interstitial Fe near the interface of Si4O5N2 on Si(001), 0.2 Å into the Si from interface 2, bonded to 1 N + 4 Si at charge +2, bonded to 1 N + 5 Si at charge -1 by hybrid DFT (HSE06) (remark: one site in one model; one charge is only metastable; includes a wider rearrangement of the stack; not converged with the cell's size) -> transition level above valence band of amorphous Si4O5N2 (0/-1) 4.19 eV, transition level below conduction band of amorphous Si4O5N2 (0/-1) 1.81 eV